First-principles data

With r2SCAN, we obtain for Cl(i) migration in hafnium mononitride (HfN) (space group Fm-3m) (in its equilibrium configuration Cl kicks out a host N and occupies its site, at the rate-limiting transition state for 3D diffusion, Cl coordinated by 4 N and 4 Hf, host N displaced off-lattice) an energy ħω of the lower of the two Cl modes transverse to the diffusion path (frozen lattice) of 64 meV and an energy ħω of the higher of the two Cl modes transverse to the diffusion path (frozen lattice) of 64 meV. Calculations on Cl(i) migration in molybdenum hemicarbide (Mo2C) (space group Pbcn) (at the highest-energy transition state for diffusion along [001], Cl coordinated by 6 Mo and 4 C) with r2SCAN yield an energy ħω of the lower of the two Cl modes transverse to the diffusion path (frozen lattice) of 38 meV and an energy ħω of the higher of the two Cl modes transverse to the diffusion path (frozen lattice) of 56 meV.